compound & system & theory & remark & E$_{coads}$ of both molecules before reaction (negative if bound) [eV] & reaction energy ΔE = E(separated products) − E(separated reactants) [eV] & lowest reaction energy found among the sites, separated reactants to separated products [eV] & final-state energy before desorption, relative to the separated reactants [eV] & energy of the desorbed gaseous product relative to its adsorbed state [eV] \\
\hline
hydroxylated α-cristobalite SiO$_2$(101) with 4.9 single silanols per nm² & etch step (*O)2Si(OH)2 + H2O(g) + H2O(g) → (*O)Si(OH)3 + *OH + H2O(g) (H2O breaking the Si-O back bond, with a second H2O as the proton's relay; once the site has reacted with 1 H2O), 1.63 nm² surface cell & RPBE//r2SCAN+rVV10 & not checked against measurements & -0.70 & 0.26 & 0.16 & -0.01 & 0.28 \\